Relaxed structures from a DFT study of Cd on Ga's site at the As core of the 30° Shockley partial in GaAs (F-43m)

They can include metastable forms and reference structures, such as a clean host or a free molecule. Learned potentials proposed many of the starting structures, and made any amorphous part.

The defect in the dipole's cell (As288CdGa287, charge -1), relaxed in r2SCAN:
576
Lattice="21.4436 -19.6645 0.9696 20.3312 19.6645 -0.8532 0 0 16.0337" pbc="T T T"
As 12.51 9.429 -0.36
Ga 28.727 10.231 -0.287
As 17.191 6.124 -0.184
As 24.153 6.123 -0.153
Ga 19.507 6.933 -0.152
Ga 26.458 6.94 -0.206
As 19.486 9.389 -0.164
As 26.429 9.39 -0.21
Ga 14.834 10.225 -0.233
Ga 21.801 10.203 -0.158
As 14.859 12.685 -0.205
Ga 17.249 3.668 -0.12
Ga 24.22 3.67 -0.099
As 21.804 12.657 -0.121
Ga 17.187 13.488 -0.132
Ga 24.115 13.475 -0.148
As 24.136 15.925 -0.067
Ga 15.195 0.406 0.04
As 17.247 15.944 -0.043
Ga 19.573 16.775 -0.018
As 12.95 -0.464 0.119
Ga 26.862 -2.858 0.237
Ga 12.986 -2.919 0.266
As 29.296 -6.929 0.403
As 31.644 -3.582 0.396
Ga 10.735 -6.297 0.452
Ga 31.626 -6.066 0.496
As 10.754 -3.893 0.462
As 8.395 -7.003 0.596
Ga 6.105 -2.908 0.743
Ga 34 -2.808 0.863
As 6.141 -0.456 0.948
Ga 3.908 0.427 0.997
As 41.192 -0.427 1.109
Ga 38.912 0.413 1.171
As 4.19 2.873 1.233
As 34.165 -0.366 1.288
Ga 6.565 3.643 1.281
As 6.656 6.119 1.38
Ga 34.49 3.748 1.509
As 34.53 6.188 1.539
Ga 9 6.956 1.547
Ga 11.329 10.255 1.616
As 32.191 2.995 1.678
As 13.685 6.115 1.715
Ga 29.91 6.998 1.671
As 29.896 9.433 1.691
As 9.592 -0.625 1.816
As 11.52 2.733 1.8
Ga 13.771 3.646 1.844
As 27.623 6.135 1.79
Ga 16.003 6.934 1.803
As 16 9.397 1.783
As 22.963 9.389 1.841
Ga 18.321 10.206 1.838
Ga 25.273 10.207 1.803
As 25.27 12.655 1.836
As 18.443 2.854 1.907
As 25.383 2.855 1.91
Ga 20.747 3.668 1.917
Ga 27.679 3.68 1.851
As 20.682 6.122 1.859
Ga 22.992 6.937 1.851
As 18.336 12.665 1.874
Ga 20.655 13.481 1.893
As 23.219 -0.423 2.048
As 30.043 -0.407 1.954
Ga 18.599 0.404 2.049
Ga 25.518 0.402 2.01
As 20.699 15.937 1.979
Ga 23.014 16.771 1.96
As 16.32 -0.426 2.072
Ga 11.811 0.349 2.12
As 18.722 -16.789 2.214
Ga 21.037 -15.96 2.181
As 21.047 -3.69 2.187
Ga 16.419 -2.877 2.197
Ga 23.358 -2.875 2.191
As 21.112 -13.504 2.257
Ga 16.504 -12.672 2.314
Ga 23.438 -12.692 2.269
As 16.508 -10.224 2.334
As 23.459 -10.233 2.294
Ga 18.818 -9.41 2.291
Ga 25.788 -9.424 2.343
As 18.795 -6.958 2.271
As 25.773 -6.962 2.311
Ga 14.171 -6.169 2.33
Ga 21.107 -6.144 2.257
As 14.136 -3.723 2.274
As 28.052 -3.676 2.285
Ga 30.374 -2.82 2.322
Ga 11.891 -9.466 2.445
Ga 28.097 -6.133 2.381
Ga 9.583 -3.016 2.421
Ga 32.17 0.655 2.382
As 30.442 -10.232 2.501
As 11.887 -7.04 2.45
As 32.794 -6.93 2.537
Ga 7.246 -6.189 2.623
As 7.262 -3.753 2.692
Ga 35.134 -6.151 2.758
As 35.189 -3.691 2.848
Ga 37.543 -2.892 2.941
Ga 7.502 0.363 2.879
As 2.783 -0.431 2.979
Ga 0.515 0.42 3.043
As 37.784 -0.439 3.161
Ga 35.502 0.366 3.261
As 7.828 2.802 3.274
As 35.614 2.855 3.466
As 10.17 6.055 3.582
Ga 33.382 6.996 3.565
As 12.495 9.4 3.646
Ga 10.227 3.552 3.657
Ga 31.085 3.85 3.692
As 31.053 6.264 3.681
Ga 12.492 6.918 3.693
Ga 28.739 10.229 3.717
As 28.843 2.863 3.843
As 17.197 6.126 3.823
Ga 26.464 6.95 3.8
As 19.492 9.393 3.843
As 26.434 9.399 3.796
Ga 14.823 10.213 3.774
Ga 21.807 10.209 3.85
As 14.845 12.679 3.806
As 14.981 2.846 3.871
As 21.92 2.851 3.933
Ga 17.279 3.67 3.904
Ga 24.219 3.671 3.909
As 24.16 6.125 3.854
Ga 19.512 6.938 3.856
As 21.816 12.664 3.884
Ga 17.176 13.483 3.882
Ga 24.129 13.488 3.855
As 24.173 15.94 3.929
Ga 22.055 0.399 4.043
Ga 28.913 0.382 3.979
As 17.232 15.941 3.979
Ga 19.561 16.771 3.999
As 19.762 -0.42 4.065
As 26.628 -0.421 4.057
Ga 15.142 0.395 4.054
As 22.166 -16.786 4.186
Ga 17.576 -15.965 4.235
Ga 24.501 -15.962 4.205
As 17.578 -3.692 4.212
As 24.534 -3.695 4.22
Ga 19.877 -2.872 4.181
As 12.881 -0.474 4.156
As 17.645 -13.508 4.303
As 24.594 -13.505 4.277
Ga 19.957 -12.688 4.27
Ga 26.944 -12.715 4.343
As 19.973 -10.231 4.294
Ga 15.352 -9.411 4.349
Ga 22.292 -9.418 4.294
As 15.329 -6.965 4.335
As 22.273 -6.961 4.272
Ga 24.593 -6.15 4.299
Ga 17.632 -6.143 4.275
Ga 12.965 -2.917 4.274
Ga 26.85 -2.866 4.255
As 13.05 -10.235 4.44
As 26.961 -10.241 4.361
As 29.297 -6.922 4.416
Ga 10.716 -6.203 4.442
As 10.694 -3.776 4.444
As 31.659 -3.582 4.402
Ga 29.287 -9.395 4.473
Ga 31.631 -6.067 4.503
As 8.401 -6.997 4.602
Ga 6.15 -2.866 4.724
Ga 34.038 -2.847 4.858
As 6.294 -0.417 4.891
Ga 32.251 0.651 4.865
Ga 4.011 0.409 4.955
As 41.148 -0.429 5.15
Ga 38.86 0.412 5.221
As 4.25 2.863 5.212
As 34.372 -0.434 5.286
Ga 6.641 3.617 5.287
As 6.664 6.099 5.382
Ga 34.508 3.755 5.487
As 34.538 6.194 5.548
As 32.226 2.976 5.642
Ga 9.005 6.908 5.554
Ga 11.329 10.246 5.624
As 9.439 -0.583 5.721
As 11.432 2.782 5.739
As 13.688 6.117 5.73
Ga 29.906 7.013 5.712
As 29.893 9.448 5.714
Ga 13.74 3.652 5.822
Ga 27.673 3.688 5.829
As 27.62 6.143 5.799
Ga 16.012 6.933 5.811
As 16 9.395 5.789
As 22.965 9.392 5.849
Ga 18.324 10.205 5.844
Ga 25.274 10.211 5.811
As 25.271 12.659 5.844
As 30.24 -0.351 5.949
As 18.454 2.853 5.926
As 25.379 2.858 5.919
Ga 20.757 3.669 5.932
As 20.685 6.123 5.868
Ga 22.995 6.939 5.858
As 18.343 12.663 5.88
Ga 20.663 13.484 5.897
Ga 25.482 0.404 6.046
As 20.72 15.94 5.98
Ga 23.04 16.778 5.953
As 16.3 -0.424 6.078
As 23.195 -0.425 6.074
Ga 11.622 0.337 6.109
Ga 18.588 0.401 6.055
As 18.709 -16.79 6.23
Ga 21.027 -15.961 6.199
As 21.042 -3.69 6.201
Ga 16.405 -2.875 6.207
Ga 23.352 -2.876 6.203
As 21.11 -13.504 6.268
Ga 16.508 -12.667 6.32
Ga 23.437 -12.688 6.279
As 16.509 -10.219 6.346
As 23.459 -10.228 6.303
Ga 18.817 -9.407 6.302
Ga 25.79 -9.42 6.349
As 18.792 -6.955 6.284
As 25.782 -6.955 6.317
Ga 14.161 -6.155 6.343
Ga 21.103 -6.144 6.268
As 14.117 -3.71 6.287
As 28.075 -3.655 6.292
Ga 30.402 -2.784 6.322
As 11.864 -6.992 6.444
Ga 28.107 -6.117 6.391
As 30.453 -10.269 6.49
Ga 11.88 -9.428 6.451
As 32.789 -6.938 6.547
Ga 9.54 -2.876 6.454
Ga 7.242 -6.173 6.623
As 7.255 -3.74 6.697
Ga 35.128 -6.154 6.777
As 35.173 -3.693 6.882
As 2.855 -0.423 6.948
Ga 37.522 -2.884 6.962
Ga 7.611 0.343 6.996
Ga 0.571 0.418 7.027
As 37.696 -0.423 7.214
Ga 35.403 0.443 7.345
As 7.811 2.807 7.327
As 35.594 2.9 7.485
Ga 10.182 3.585 7.648
As 10.168 6.074 7.606
Ga 33.375 6.998 7.571
Ga 31.087 3.733 7.679
As 31.072 6.185 7.679
Ga 12.494 6.925 7.708
As 12.497 9.403 7.657
Ga 28.73 10.252 7.725
As 28.815 2.888 7.841
As 17.193 6.125 7.833
Ga 26.461 6.949 7.811
As 26.433 9.401 7.805
Ga 14.828 10.209 7.783
As 14.855 12.672 7.812
Ga 28.999 0.443 7.913
As 14.943 2.849 7.861
As 21.926 2.85 7.946
Ga 17.255 3.669 7.903
Ga 24.225 3.674 7.919
As 24.156 6.127 7.864
Ga 19.512 6.935 7.865
As 19.49 9.392 7.852
Ga 21.806 10.209 7.858
As 21.814 12.665 7.894
Ga 17.185 13.482 7.885
Ga 24.127 13.491 7.862
As 24.168 15.944 7.941
As 26.699 -0.405 8.032
As 17.25 15.939 7.974
Ga 19.581 16.771 8
As 12.827 -0.434 8.136
As 19.733 -0.422 8.084
Ga 15.106 0.397 8.054
Ga 22.03 0.397 8.063
As 22.198 -16.787 8.18
Ga 17.572 -15.96 8.25
Ga 24.541 -15.969 8.189
As 17.562 -3.689 8.224
As 24.544 -3.687 8.224
Ga 19.865 -2.874 8.193
As 17.644 -13.503 8.313
As 24.602 -13.509 8.278
Ga 19.957 -12.685 8.279
Ga 26.947 -12.716 8.345
As 19.975 -10.229 8.302
Ga 22.293 -9.414 8.302
As 15.316 -6.963 8.345
As 22.277 -6.957 8.278
Ga 17.621 -6.141 8.287
Ga 24.598 -6.145 8.303
Ga 12.935 -2.881 8.278
Ga 26.861 -2.853 8.254
As 13.033 -10.219 8.448
As 26.962 -10.244 8.363
Ga 15.343 -9.411 8.358
As 29.297 -6.941 8.419
As 31.643 -3.587 8.413
Ga 29.295 -9.421 8.47
Ga 10.704 -6.167 8.452
Ga 31.625 -6.072 8.513
As 10.666 -3.741 8.451
As 8.395 -6.979 8.606
Ga 6.146 -2.871 8.733
Ga 33.998 -2.812 8.881
As 6.284 -0.417 8.929
Ga 4.004 0.414 8.976
As 41.203 -0.43 9.133
Ga 38.92 0.41 9.191
As 4.242 2.87 9.224
As 34.162 -0.37 9.306
Ga 6.62 3.653 9.308
As 6.655 6.125 9.398
Ga 34.489 3.749 9.526
As 34.531 6.19 9.554
Ga 9.002 6.915 9.583
Ga 11.331 10.247 9.637
As 11.412 2.799 9.708
As 32.191 2.996 9.695
As 13.684 6.12 9.744
Ga 29.911 7.01 9.688
As 29.892 9.449 9.706
Ga 13.725 3.654 9.827
As 27.625 6.142 9.806
Ga 16.009 6.933 9.824
As 15.999 9.395 9.802
Ga 25.271 10.208 9.819
As 9.426 -0.562 9.852
As 18.442 2.85 9.923
As 25.387 2.859 9.929
Ga 20.748 3.665 9.934
Ga 27.683 3.685 9.868
As 20.679 6.119 9.878
Ga 22.99 6.936 9.868
As 22.962 9.389 9.858
Ga 18.322 10.207 9.854
As 18.341 12.666 9.891
As 25.266 12.657 9.852
Ga 20.662 13.485 9.908
As 30.044 -0.407 9.969
Ga 25.522 0.405 10.026
As 20.717 15.943 9.995
Ga 23.038 16.778 9.969
As 16.243 -0.419 10.1
As 23.224 -0.423 10.064
Ga 11.614 0.362 10.123
Ga 18.547 0.398 10.069
As 18.725 -16.791 10.226
Ga 21.038 -15.962 10.189
As 21.048 -3.69 10.204
Ga 16.385 -2.869 10.218
Ga 23.359 -2.875 10.207
As 21.115 -13.506 10.271
Ga 16.504 -12.67 10.33
Ga 23.441 -12.69 10.282
As 16.509 -10.222 10.349
As 23.459 -10.232 10.307
Ga 18.818 -9.409 10.308
As 18.795 -6.957 10.287
As 25.774 -6.962 10.322
Ga 21.107 -6.144 10.273
As 14.092 -3.7 10.289
As 28.053 -3.675 10.298
Ga 30.374 -2.82 10.337
Ga 25.787 -9.424 10.353
Ga 14.147 -6.145 10.351
Ga 28.097 -6.132 10.391
Ga 32.169 0.656 10.398
As 30.453 -10.263 10.503
Ga 11.868 -9.398 10.464
As 11.839 -6.95 10.47
Ga 9.524 -2.868 10.478
As 32.794 -6.937 10.553
Ga 7.238 -6.184 10.633
As 7.252 -3.753 10.704
Ga 35.134 -6.155 10.775
As 35.19 -3.695 10.864
Ga 37.545 -2.895 10.957
As 2.854 -0.422 10.977
Ga 0.565 0.414 11.048
Ga 7.568 0.4 11.003
As 37.783 -0.441 11.176
Ga 35.503 0.365 11.273
As 7.78 2.844 11.342
As 35.618 2.853 11.479
Ga 10.179 3.567 11.649
As 10.162 6.068 11.628
Ga 33.379 7.005 11.571
Ga 31.086 3.853 11.708
As 31.052 6.268 11.695
Ga 12.486 6.92 11.726
As 12.494 9.402 11.669
Ga 28.738 10.233 11.735
As 17.188 6.118 11.844
Ga 26.464 6.952 11.817
As 26.433 9.402 11.813
Ga 14.823 10.213 11.795
As 14.847 12.68 11.823
As 14.945 2.845 11.858
As 28.844 2.865 11.859
Ga 17.256 3.66 11.905
Ga 24.219 3.67 11.926
As 24.159 6.125 11.87
Ga 19.505 6.931 11.875
As 19.488 9.388 11.86
Ga 21.803 10.205 11.866
As 21.813 12.662 11.902
Ga 17.179 13.484 11.898
Ga 24.126 13.483 11.874
Ga 28.916 0.383 11.995
As 21.919 2.85 11.95
As 17.237 15.942 11.994
As 24.167 15.938 11.954
Ga 19.567 16.773 12.012
As 19.754 -0.422 12.067
As 26.632 -0.421 12.071
Ga 15.043 0.396 12.093
Ga 22.051 0.397 12.052
As 22.175 -16.788 12.185
Ga 17.579 -15.967 12.249
Ga 24.505 -15.963 12.186
As 17.571 -3.691 12.218
As 24.538 -3.696 12.234
Ga 19.873 -2.874 12.193
As 12.737 -0.455 12.193
As 17.647 -13.509 12.316
As 24.597 -13.504 12.286
Ga 19.96 -12.689 12.283
As 19.976 -10.232 12.308
Ga 22.295 -9.419 12.309
As 15.325 -6.962 12.339
As 22.276 -6.962 12.286
Ga 24.596 -6.152 12.312
Ga 17.629 -6.142 12.288
Ga 12.932 -2.888 12.298
Ga 26.853 -2.867 12.269
Ga 26.94 -12.698 12.361
As 13.044 -10.223 12.435
As 26.96 -10.228 12.37
Ga 15.35 -9.408 12.36
As 29.299 -6.921 12.42
As 31.66 -3.58 12.416
Ga 29.29 -9.394 12.472
Ga 10.675 -6.128 12.496
Ga 31.632 -6.065 12.517
As 10.628 -3.67 12.517
As 8.387 -6.99 12.621
Ga 6.153 -2.913 12.746
Ga 34.038 -2.846 12.872
As 6.321 -0.46 12.927
Ga 32.251 0.652 12.882
Ga 4.04 0.416 12.989
As 41.163 -0.426 13.149
Ga 38.873 0.412 13.225
As 4.204 2.877 13.211
As 34.372 -0.432 13.299
Ga 6.548 3.679 13.306
As 6.655 6.145 13.403
Ga 34.511 3.754 13.497
As 34.539 6.192 13.551
Ga 9.003 6.959 13.595
Ga 11.329 10.259 13.644
As 11.417 2.761 13.675
As 32.228 2.977 13.657
Ga 29.905 7.009 13.727
As 29.892 9.443 13.729
Ga 13.705 3.623 13.815
Ga 27.672 3.686 13.846
As 13.669 6.102 13.759
As 27.619 6.141 13.815
Ga 15.993 6.922 13.831
As 15.996 9.388 13.808
Ga 25.27 10.201 13.83
As 18.441 2.852 13.932
As 25.378 2.856 13.936
Ga 20.747 3.665 13.944
As 20.68 6.119 13.885
Ga 22.991 6.934 13.874
As 22.96 9.386 13.867
Ga 18.319 10.2 13.861
As 25.26 12.65 13.867
As 18.341 12.659 13.897
Ga 20.66 13.481 13.915
As 30.241 -0.35 13.966
As 20.713 15.938 13.998
Ga 23.03 16.776 13.977
As 16.302 -0.426 14.068
As 23.197 -0.427 14.082
Ga 18.59 0.401 14.052
Ga 25.484 0.401 14.059
As 18.717 -16.79 14.241
Ga 21.036 -15.961 14.206
As 21.044 -3.692 14.211
Ga 16.408 -2.877 14.216
Ga 23.355 -2.878 14.216
Ga 11.615 0.387 14.249
As 21.112 -13.505 14.281
Ga 16.51 -12.669 14.332
Ga 23.438 -12.69 14.293
As 23.462 -10.229 14.318
Ga 18.82 -9.41 14.315
As 18.795 -6.958 14.293
As 25.783 -6.954 14.333
Ga 21.106 -6.146 14.282
As 14.12 -3.719 14.282
As 28.077 -3.657 14.306
Ga 30.403 -2.784 14.337
As 16.511 -10.222 14.355
Ga 25.791 -9.417 14.366
As 11.869 -7.009 14.44
Ga 14.165 -6.165 14.352
Ga 28.11 -6.12 14.402
As 30.446 -10.231 14.496
Ga 11.881 -9.443 14.452
As 32.791 -6.927 14.562
Ga 9.528 -2.975 14.636
Ga 7.234 -6.2 14.651
As 7.227 -3.765 14.743
Ga 35.13 -6.148 14.793
As 35.175 -3.688 14.897
Ga 37.524 -2.88 14.974
As 2.843 -0.422 14.966
Ga 0.566 0.418 15.033
Ga 7.282 0.403 15.028
As 37.7 -0.419 15.221
As 9.504 -0.592 15.291
As 7.622 2.798 15.294
Ga 35.406 0.446 15.357
As 35.597 2.904 15.499
As 10.157 6.173 15.619
Ga 33.38 6.982 15.578
Ga 31.086 3.729 15.695
As 31.073 6.179 15.694
Ga 12.469 6.956 15.724
Cd 10.108 3.554 15.756
Ga 28.998 0.44 15.93
As 14.941 2.847 15.872
As 28.814 2.885 15.858
As 26.697 -0.409 16.049
As 21.919 2.848 15.96
As 19.744 -0.422 16.083
Ga 22.038 0.395 16.071
As 22.184 -16.786 16.199
Ga 24.52 -15.966 16.211
As 17.573 -3.695 16.228
As 24.544 -3.688 16.241
Ga 19.873 -2.874 16.203
Ga 17.577 -15.959 16.263
As 17.643 -13.503 16.328
As 24.597 -13.507 16.296
Ga 19.958 -12.687 16.293
As 19.976 -10.23 16.318
Ga 22.295 -9.416 16.318
As 22.278 -6.959 16.294
Ga 17.63 -6.147 16.297
Ga 24.6 -6.146 16.321
Ga 26.94 -12.705 16.371
As 13.042 -10.242 16.446
As 26.96 -10.234 16.385
Ga 15.348 -9.421 16.369
As 15.327 -6.974 16.351
Ga 29.293 -9.407 16.489
